According to DFT (r2SCAN), the (10-11) surface of Hf5Si3N [P63/mcm] has a surface energy of 2.17 J/m².
According to DFT (r2SCAN), a (001)-oriented Mg₁₂TeS₁₁ surface [Pmmm] has a surface energy of 0.39 J/m².
According to DFT (r2SCAN), a (001)-oriented Ir₂Ru₃V surface [Cmcm] has a surface energy of 2.62 J/m².
According to r2SCAN+rVV10, a (111)-oriented actinium oxide surface [Ia3̄] has a surface energy of 0.84 J/m².
According to DFT (r2SCAN), the (023) surface of CrV2O5 [Cmcm] has a surface energy of 0.91 J/m².
At the DFT (r2SCAN) level, a (110)-oriented Rh₃Ca₄H₁₂ surface [Im3̄m] shows a surface energy of 0.89 J/m².
According to r2SCAN+rVV10, the (001) surface of Ac2IrN3 [Immm] (another cut) has a surface energy of 1.42 J/m².
At the r2SCAN+U+rVV10 level, a (001)-oriented Cr₅Li₄F₃₀ surface [P1̄] shows a surface energy of 0.16 J/m².
According to DFT (r2SCAN), the (100) surface of Sr10Ca2Ga4Al10O32Te [I-4] (remark: perhaps lowered by a distortion) has a surface energy of 1.18 J/m².
At the DFT (r2SCAN) level, a (201)-oriented Zr₂HfGe surface [P4₂/n] shows a surface energy of 1.95 J/m².
At the DFT (r2SCAN) level, the (210) surface of Ni4GeP [Pnma] (no spin) shows a surface energy of 1.34 J/m².
At the DFT (r2SCAN) level, a (110)-oriented In₂Au₁₅Cu₂Nb surface [C2/m] shows a surface energy of 0.94 J/m².
At the r2SCAN+rVV10 level, a (101̄)-oriented monoclinic sodium hexafluoroscandate surface shows a surface energy of 0.59 J/m².
At the DFT (r2SCAN) level, a (211)-oriented cubic antiperovskite CuNi₃N surface shows a surface energy of 2.04 J/m².
At the DFT (r2SCAN) level, a (110)-oriented C16 NiZr₂ surface (spin polarisation off) shows a surface energy of 2.01 J/m².
At the DFT (r2SCAN) level, a (114)-oriented Al₅Ru₈Ta₃ surface [P4/mmm] shows a surface energy of 2.73 J/m².
At the DFT (r2SCAN) level, a (101̄0)-oriented Mn₄Sr₃NaO₁₂ surface [P3̄m1] shows a surface energy of 1.01 J/m².
According to DFT (r2SCAN), a (101)-oriented AgCaSrIO₆ surface [P2₁] has a surface energy of 0.76 J/m².
At the DFT (r2SCAN) level, a (111)-oriented IrMnHf₂ surface [Amm2] shows a surface energy of 1.84 J/m².
At the r2SCAN+rVV10 level, a (101̄)-oriented Al₂In₂PtPd₇ surface [Pm] shows a surface energy of 1.81 J/m².
At the r2SCAN+rVV10 level, the (210) surface of Cu3SbSe3 [Pnma] shows a surface energy of 0.40 J/m².
According to DFT (r2SCAN), the (310) surface of PdTi5Si12O36 [C2] has a surface energy of 1.09 J/m².
According to DFT (PBEsol), the (110) surface of U4Zr5C9 [I4/mmm] has a surface energy of 1.65 J/m².
At the r2SCAN+rVV10 level, a (310)-oriented Ga₂MgI₈ surface [C2/m] shows a surface energy of 0.13 J/m².
At the DFT (r2SCAN) level, a (111̄)-oriented wolframite-type scandium tantalate surface shows a surface energy of 1.15 J/m².
At the DFT (r2SCAN) level, a (101̄0)-oriented CoMn₂As₃ surface [P6₃/mmc] shows a surface energy of 1.02 J/m².
At the DFT (r2SCAN) level, a (101̄)-oriented Ga₁₀Zn₃GeAs₁₄ surface [C2] shows a surface energy of 0.74 J/m².
At the DFT (r2SCAN) level, a (100)-oriented BeZnS₂ surface [Pna2₁] shows a surface energy of 0.55 J/m².
At the DFT (r2SCAN) level, a (110)-oriented Cd₆Mg₂₄AgTlO₃₂ surface [Cm] (remark: may be polar) shows a surface energy of 1.33 J/m².
At the DFT (r2SCAN) level, a (001)-oriented Na₃BN₂ surface [P2₁/c] shows a surface energy of 0.56 J/m².
According to DFT (r2SCAN), a (201̄)-oriented Sc₈Gd₇BaO₁₅F surface [Cm] (same orientation, cut at a different position) (remark: may be polar) has a surface energy of 0.82 J/m².
At the DFT (r2SCAN) level, the (041) surface of LaY3Hf2Ta2N10 [Pm] (remark: may be polar) shows a surface energy of 1.76 J/m².